Simulation summary

Compound; Space group; Case; Theory; Volume [Å³/atom]
PdCuCoSn; #216; under an applied pressure of 5 GPa; PBE; 14.5
Pb2SnTiO6; P4/mmm; -; PBE; 13.3